## monoclinic ordered Sc0.25In0.5Al0.25N [P2/m, #10], C atom occupying a N lattice site (C_N) (next to 2 Al, 3 In and 1 Sc), 1 out of 16
MS0 results
remark: doubtful
net spin moment of the cell: 1 μB
largest spin moment on one atom: 0.255 μB

## Bi2Se2ClI [P3m1], Ge substituting for Bi (6-fold site), 1 in 8
DFT (LDA) results
remark: doubtful: the moment doesn't fit the electron count, so bands are partly filled on this k-mesh
net spin moment of the cell: 0.785 μB
largest spin moment on one atom: 0.161 μB

## cubic AuCr4GaS8 [F-43m, #216], neutral Cr monovacancy (V_Cr), simulation box of 28 atoms
WC results
remark: not the ground state
net spin moment of the cell: 17.99 μB
largest spin moment on one atom: 3.013 μB

## cuprite (Cu2O), As atom occupying a Cu lattice site (As_Cu), 1 out of 16
optB86b-vdW+U results
remark: doubtful: the moment doesn't fit the electron count, so bands are partly filled on this k-mesh
net spin moment of the cell: 1.85 μB
largest spin moment on one atom: 0.403 μB

## Ga5AlN6 [Pm], neutral Ga vacancy (site 1 of 5), 24-atom cell
DFT-PBEsol results
net spin moment of the cell: 2.969 μB
largest spin moment on one atom: 0.555 μB

## L12 CoPt3, Au atom occupying a Pt lattice site (Au_Pt), 1 out of 24
DFT-r2SCAN results
remark: doubtful
net spin moment of the cell: 23.36 μB

## Cd4Zn4S3Se5 [P3m1], Cu substituting for Zn (site 2 of 4), 1 in 12
WC results
remark: doubtful
net spin moment of the cell: 0.070 μB
largest spin moment on one atom: 0.021 μB

## triclinic MgMn2P2O8F2 [P1, #1], neutral Mn monovacancy (V_Mn) (site 2 of 2), simulation box of 30 atoms
DFT (LDA) results
net spin moment of the cell: 9 μB
largest spin moment on one atom: 2.970 μB

## NpSi3 [P4/mmm], neutral Si vacancy (site 2 of 2), 32-atom cell
MS1 results
remark: doubtful
net spin moment of the cell: 1.571 μB

## LiInW2O8 [C2/c], N substituting for O (site 4 of 4), 1 in 32
DFT-PBEsol results
net spin moment of the cell: 1 μB
largest spin moment on one atom: 0.569 μB

## cubic ordered Rb0.75K0.25H [Pm-3m, #221], neutral H monovacancy (V_H) (next to 6 Rb), simulation box of 32 atoms
rMGGAC results
net spin moment of the cell: 1 μB
largest spin moment on one atom: 0.015 μB

## monoclinic SiO2 [C2/c, #15], vanadium atom occupying a Si lattice site (site 2 of 2), 1 out of 18
DFT-PBEsol results
net spin moment of the cell: 1 μB
largest spin moment on one atom: 0.752 μB

## tetragonal LaYO2Te [I4mm, #107], Sb atom occupying a Te lattice site (Sb_Te), 1 out of 5
DFT (LDA) results
remark: doubtful
net spin moment of the cell: 0.001 μB

## NaTaN2 [I-42d], neutral Na vacancy, 32-atom cell
DFT-r2SCAN results
net spin moment of the cell: 1 μB
largest spin moment on one atom: 0.142 μB

## RbTlBr3 [R-3], Ba substituting for Rb, 1 in 6
DFT-PBEsol results
remark: doubtful: the moment doesn't fit the electron count, so bands are partly filled on this k-mesh
net spin moment of the cell: 0.555 μB
largest spin moment on one atom: 0.111 μB

## InGa2Al4N7 [R3m], neutral Al vacancy (site 3 of 4), 42-atom cell
optB88-vdW results
remark: doubtful: the moment doesn't fit the electron count, so bands are partly filled on this k-mesh
net spin moment of the cell: 2.75 μB
largest spin moment on one atom: 0.439 μB

## rhombohedral IrAlF6 [R-3, #148], neutral Al monovacancy (V_Al), simulation box of 32 atoms
DFT-PBEsol results
net spin moment of the cell: 3 μB
largest spin moment on one atom: 0.469 μB

## cubic SiN2 [Pa-3, #205], Zn atom occupying a Si lattice site (Zn_Si), 1 out of 16
DFT-PBEsol results
remark: doubtful: the moment doesn't fit the electron count, so bands are partly filled on this k-mesh
net spin moment of the cell: 1.109 μB
largest spin moment on one atom: 0.123 μB

## monoclinic AgH3NBr [P2_1/m, #11], Pb atom occupying an Ag lattice site (Pb_Ag), 1 out of 8
DFT-r2SCAN results
net spin moment of the cell: 1 μB
largest spin moment on one atom: 0.178 μB

## 2H-BaNiO3 [P63/mmc], Mn substituting for Ni, 1 in 12
DFT-r2SCAN results
net spin moment of the cell: 3 μB
largest spin moment on one atom: 2.559 μB

## hexagonal LiBeAs [P6_3mc, #186], neutral Be on the Li site (Be_Li), simulation box of 72 atoms
DFT-r2SCAN results
net spin moment of the cell: 1 μB
largest spin moment on one atom: 0.228 μB

## monoclinic Ga2Al4AsSb5 [C2, #5], neutral Sb monovacancy (V_Sb) (site 1 of 5), simulation box of 36 atoms
AM05 results
remark: doubtful: the moment doesn't fit the electron count, so bands are partly filled on this k-mesh
net spin moment of the cell: 0.553 μB
largest spin moment on one atom: 0.035 μB

## triclinic Sr2B2S5 [P1, #1], K atom occupying a Sr lattice site (K_Sr) (8-fold site), 1 out of 8
DFT-PBEsol results
remark: doubtful: the moment doesn't fit the electron count, so bands are partly filled on this k-mesh
net spin moment of the cell: 0.506 μB
largest spin moment on one atom: 0.100 μB

## rhombohedral SrRhF6 [R-3m, #166], neutral F monovacancy (V_F), simulation box of 24 atoms
DFT-r2SCAN results
net spin moment of the cell: 2 μB
largest spin moment on one atom: 0.569 μB